With LAK with a full core hole on r2SCAN geometries, we obtain for an O atom (neighbours Ga at 1.88 Å (which has 4 O), Ga at 2.03 Å (5 O), In at 2.22 Å (5 O), In at 2.27 Å (5 O)) in amorphous InGaZnO4 of low density (4.75 g/cm³) (defect-free, quenched sample 3, 1 eV broadening, energy scale calibrated to ZnO's measured peak) (remark: such values missed their lab check; a learned potential made the glass) an O K-edge absorption onset at a cross section of 0.25 Mb of 532.03 eV, a center of mass of the O K-edge XAS spectrum between 528 and 548 eV of 538.84 eV, a photon energy of the 1st of 5 absorption maxima at the oxygen K edge of 534.0 eV, an energy of the 2nd of 5 peaks in the O K-edge XANES of 535.6 eV, a photon energy at the 3rd of 5 O K-edge absorption maxima of 538.6 eV and an O K-edge XAS peak position (4th of 5 peaks) of 540.4 eV.